First-principles data

activated complex in the gas-phase protolytic reaction between MoOCl4 and CH3OH that yields MoO(CH3O)Cl3 and HCl, via the spin-singlet route by ωB97X-D3(BJ) → r_H–Cl (forming bond) 1.51 angstrom, Mayer bond index for the forming H-Cl bond 0.58
precursor complex for gas-phase conversion of MoOCl4 and HOSiH2OSiH2OH into MoO(OSiH2OSiH2OH)Cl3 and HCl, singlet; second reactant: a molecular model of a pair of neighbouring silanols; surface modeled: silica by ωB97X-D3(BJ) → H–Cl distance (bond formed in the reaction) 2.94 angstrom, MBO(H–Cl) for the bond formed during the reaction 0.00
the transition state of the gas-phase protolysis WCl6 + CH3CH(CH3)OH → W(CH3CH(CH3)O)Cl5 + HCl, singlet path by ωB97X-V → r_H–Cl (forming bond) 1.54 angstrom, Mayer bond index for the forming H-Cl bond 0.53
transition state of the gas-phase reaction MoOCl4 + Si(OOH)(OSiH3)3 → MoO(OOSi(OSiH3)3)Cl3 + HCl, singlet path; second reactant: a molecular model of a hydroperoxide; surface modeled: silica by ωB97X-D3(BJ) → r_H–Cl (forming bond) 1.52 angstrom, Mayer bond index for the forming H-Cl bond 0.56
the reactant complex of the gas-phase protolysis MoCl5 + CH3OH → Mo(CH3O)Cl4 + HCl, doublet by ωB97X-D3(BJ) → H–Cl distance (bond formed in the reaction) 2.47 angstrom, MBO(H–Cl) for the bond formed during the reaction 0.03
gas-phase TS connecting the reactants MoCl5 and C6H5OH with the products Mo(OC6H5)Cl4 and HCl, doublet path; second reactant: a molecular model of a phenolic hydroxyl; surface modeled: an oxidised carbon mask, or a resist by ωB97X-D3(BJ) → r_H–Cl (forming bond) 1.45 angstrom, Mayer bond index for the forming H-Cl bond 0.64
the gas-phase reaction MoOCl4 + Si(OH)2(OSiH3)2 → MoO(OSi(OH)(OSiH3)2)Cl3 + HCl, second reactant: a molecular model of a geminal silanol; surface modeled: silica by ωB97X-D3(BJ) → r(H–Cl) for the bond formed in the second product 1.28 angstrom, Mayer bond order of the new H-Cl bond in the second product 0.99
reactant complex of the gas-phase reaction HfCp2Cl2 + SiH3OH → Hf(OSiH3)Cp2Cl + HCl, singlet; second reactant: a molecular model of a lone silanol, in its smallest model; surface modeled: silica by ωB97X-D3(BJ) → H–Cl distance (bond formed in the reaction) 2.24 angstrom, MBO(H–Cl) for the bond formed during the reaction 0.10
pre-reactive complex for the protonolysis reaction HfCl4 + CH3OH → Hf(CH3O)Cl3 + HCl in the gas phase, singlet state by ωB97X-D3(BJ) → H–Cl distance (bond formed in the reaction) 2.64 angstrom, MBO(H–Cl) for the bond formed during the reaction 0.02
reactant-side complex along the gas-phase reaction path from MoOCl4 + Si(OH)(CH3)(OSiH3)2 to MoO(OSi(CH3)(OSiH3)2)Cl3 + HCl, singlet; second reactant: a molecular model of a silanol beside a methyl; surface modeled: a low-k organosilicate by ωB97X-D3(BJ) → H–Cl distance (bond formed in the reaction) 2.62 angstrom, MBO(H–Cl) for the bond formed during the reaction 0.00
transition structure for Ru(OH)ClF4 formation by gas-phase addition of HCl to RuOF4, via the spin-singlet route by ωB97X-D3(BJ) (remark: a structure keeps a stray imaginary mode; spin-contaminated) → length of the H-Cl bond being cleaved 1.65 angstrom, Mayer bond order (MBO) of the H–Cl bond being broken 0.40, r_Ru–Cl (forming bond) 2.46 angstrom, Mayer bond index for the forming Ru-Cl bond 0.79, r_H–O (forming bond) 1.14 angstrom, Mayer bond index for the forming H-O bond 0.52
gas-phase protolysis transition state [TaCl5···CH3CH(CH3)OH]‡ leading to Ta(CH3CH(CH3)O)Cl4 + HCl, via the spin-singlet route by ωB97X-D3(BJ) → r_H–Cl (forming bond) 1.43 angstrom, Mayer bond index for the forming H-Cl bond 0.67
gas-phase silyl-transfer TS leading from the reactants NbCl5 and SiH4 to the products Nb(SiH3)Cl4 and HCl, via the spin-singlet route by ωB97X-D3(BJ) → r_H–Cl (forming bond) 1.42 angstrom, Mayer bond index for the forming H-Cl bond 0.60
pre-reactive complex for the protonolysis reaction WO2Cl2 + N2H4 → WO2(NH2NH)Cl + HCl in the gas phase, singlet state by ωB97X-D3(BJ) → H–Cl distance (bond formed in the reaction) 2.83 angstrom, MBO(H–Cl) for the bond formed during the reaction 0.00
pre-reactive complex in the gas-phase reaction of MoCl5 with (CH3)2NNH2 forming Mo(CH3N(CH3)NH)Cl4 and HCl, calculated as a doublet by ωB97X-D3(BJ) → H–Cl distance (bond formed in the reaction) 2.80 angstrom, MBO(H–Cl) for the bond formed during the reaction 0.00
saddle point for HfCl4 + Si(OH)2(OSiH3)2 → Hf(OSi(OH)(OSiH3)2)Cl3 + HCl on the gas-phase potential energy surface, singlet path; second reactant: a molecular model of a geminal silanol; surface modeled: silica by ωB97X-D3(BJ) (remark: another of the model's groups binds in the highest saddle, which may lie too low) → r_H–Cl (forming bond) 1.41 angstrom, Mayer bond index for the forming H-Cl bond 0.70
gas-phase reaction HCl + Si(O)(OSiH3)2 → SiCl(OH)(OSiH3)2, second reactant: a molecular model of a silanone, which is an Si=O; surface modeled: silica by ωB97X-D3(BJ) → r(H–Cl) of the reacting bond in the first reactant 1.28 angstrom, Mayer bond order of the first reactant's reacting hydrogen–chlorine bond 0.99
pre-reactive complex for the protonolysis reaction TaCl5 + N2H4 → Ta(NH2NH)Cl4 + HCl in the gas phase, singlet state by ωB97X-D3(BJ) → H–Cl distance (bond formed in the reaction) 2.61 angstrom, MBO(H–Cl) for the bond formed during the reaction 0.03
gas-phase reaction HfCl4 + Si(NH2)4 → Hf(NHSi(NH2)3)Cl3 + HCl, second reactant: a molecular model of an amino group; surface modeled: silicon nitride by ωB97X-D3(BJ) → r(H–Cl) for the bond formed in the second product 1.28 angstrom, Mayer bond order of the new H-Cl bond in the second product 0.99
the gas-phase reaction MoOCl4 + HOSiH2OSiH2OH → MoO(OSiH2OSiH2OH)Cl3 + HCl, second reactant: a molecular model of a pair of neighbouring silanols; surface modeled: silica by ωB97X-D3(BJ) → r(H–Cl) for the bond formed in the second product 1.28 angstrom, Mayer bond order of the new H-Cl bond in the second product 0.99
pre-reactive complex for the protonolysis reaction Al(CH3)2Cl + CH3OH → Al(CH3O)(CH3)2 + HCl in the gas phase, singlet state by ωB97X-D3(BJ) → H–Cl distance (bond formed in the reaction) 3.19 angstrom, MBO(H–Cl) for the bond formed during the reaction 0.00
gas-phase protolysis transition state [MoCl4···CH3CH(CH3)OH]‡ leading to Mo(CH3CH(CH3)O)Cl3 + HCl, reaction path with spin multiplicity 3 by ωB97X-D3(BJ) → r_H–Cl (forming bond) 1.46 angstrom, Mayer bond index for the forming H-Cl bond 0.63
pre-reactive complex in the gas-phase reaction of TaCl5 with (CH3)2NNH2 forming Ta(CH3N(CH3)NH)Cl4 and HCl, singlet state by ωB97X-D3(BJ) → H–Cl distance (bond formed in the reaction) 2.64 angstrom, MBO(H–Cl) for the bond formed during the reaction 0.00
transition state of the gas-phase reaction HfCp2Cl2 + Si(OH)(CH3)(OSiH3)2 → Hf(OSi(CH3)(OSiH3)2)Cp2Cl + HCl, singlet path; second reactant: a molecular model of a silanol beside a methyl; surface modeled: a low-k organosilicate by ωB97X-D3(BJ) → r_H–Cl (forming bond) 1.65 angstrom, Mayer bond index for the forming H-Cl bond 0.43